Computed values

We ran rev-vdW-DF2 on CH3CH(CH3)O on TiN(100) with mixed N/Ti termination (A = 1.07 nm²) (remark: lies above a mixture of thinner and denser layers in rev-vdW-DF2) and found that its work function of the adsorbate-covered surface at 1.9 per nm² is 3.20 eV, its q_Bader per adsorbate (average, 1.9 nm⁻²) is -0.57 e, its work function of the adsorbate-covered surface at 2.8 per nm² is 3.28 eV and its q_Bader per adsorbate (average, 2.8 nm⁻²) is -0.57 e.
We ran r2SCAN+rVV10 on pseudomorphic Rh on TiN(111), θ_O = 1 ML on the sites of the next N plane (3-monolayer film) (remark: an idealized termination) and found that its work function Φ is 4.71 eV, its minimum first-layer–substrate O distance is 2.15 angstrom, its QTAIM (Bader) charge per atom of the first layer is 0.15 e, its magnitude of the topmost atomic layer's Hirshfeld magnetic moment per atom (spin only) is 1.38 Bohr magnetons and its top-layer d-band center, εd − EF is -1.54 eV.
We ran r2SCAN+rVV10 on an Ta(100) substrate with a pseudomorphic Mg coating (2-monolayer film) and found that its work function Φ is 3.62 eV, its minimum first-layer–substrate Ta distance is 3.00 angstrom and its magnitude of the topmost atomic layer's Hirshfeld magnetic moment per atom (spin only) is 0.00 Bohr magnetons.
When pseudomorphic Re on monolayer MoS2 (3 monolayers) is calculated with r2SCAN+rVV10, the work function Φ is 4.54 eV, the minimum first-layer–substrate S distance is 2.36 angstrom, the QTAIM (Bader) charge per atom of the first layer is 0.04 e, the magnitude of the topmost atomic layer's Hirshfeld magnetic moment per atom (spin only) is 0.00 Bohr magnetons and the top-layer d-band center, εd − EF is -0.69 eV.
We ran rev-vdW-DF2 on atomic Br adlayer on Al-terminated Al3Ta(110) (A = 1.4 nm²) (remark: the surface itself rearranges; at best metastable in rev-vdW-DF2; may be far too high, as forms that rebuild the surface were set aside) and found that its work function of the adsorbate-covered surface at 9.3 per nm² is 5.14 eV and its q_Bader per adsorbate (average, 9.3 nm⁻²) is -0.77 e.
When initially unpassivated molybdenum (100) surface with chlorine adsorbed to an areal density of 20.2 atoms/nm² (cell area 0.79 nm²) is calculated with r2SCAN+rVV10 (remark: a rebuilt layer, which a real surface needn't reach; r2SCAN+rVV10's magnetism here may be an artefact; this method missed its lab check on level shifts), the work function Φ is 5.43 eV and the work function change relative to the unmodified surface is 1.28 eV.
When chd (1,3-cyclohexadiene) adsorbed on Ir(211) (1.82 nm² cell, chd: 1,3-cyclohexadiene) is calculated with rev-vdW-DF2, the work function of the adsorbate-covered surface at 2.2 per nm² is 3.96 eV, the q_Bader per adsorbate (average, 2.2 nm⁻²) is -0.14 e, the work function of the adsorbate-covered surface at 2.7 per nm² is 3.84 eV, the q_Bader per adsorbate (average, 2.7 nm⁻²) is -0.19 e, the work function of the adsorbate-covered surface at 3.3 per nm² is 3.88 eV and the q_Bader per adsorbate (average, 3.3 nm⁻²) is -0.22 e.
When Ag(111) with one atom added on the surface (cell area 1.80 nm²) is calculated with r2SCAN+rVV10, the work function Φ is 4.35 eV.
We ran PBEsol on rescaled r2SCAN geometries on a free-standing 0.63 nm diameter [001] nanowire of TiAl in P4/mmm (indices of the four-atom cell, 8 atoms per repeat, as Al4Ti4) (remark: this method missed its lab check on elements' work functions) and found that its work function is 3.70 eV.
We ran r²SCAN on a suspended (100)-oriented film, 3.04 nm in thickness, of Cu in Fm-3m, #225 (17 monolayers) (remark: this method missed its lab check on elements' work functions) and found that its work function is 4.50 eV.
When Ag grown pseudomorphically on the clean TaC(100) surface (3-monolayer film) is calculated with r2SCAN+rVV10, the work function Φ is 4.17 eV, the minimum first-layer–substrate C distance is 2.25 angstrom, the QTAIM (Bader) charge per atom of the first layer is -0.01 e, the magnitude of the topmost atomic layer's Hirshfeld magnetic moment per atom (spin only) is 0.00 Bohr magnetons and the top-layer d-band center, εd − EF is -4.25 eV.
We ran rev-vdW-DF2 on NiSi2(111) slab with Si termination and an adsorbed layer of Si atoms (A = 1.15 nm²) and found that its work function of the adsorbate-covered surface at 15.6 per nm² is 4.77 eV and its q_Bader per adsorbate (average, 15.6 nm⁻²) is 0.04 e.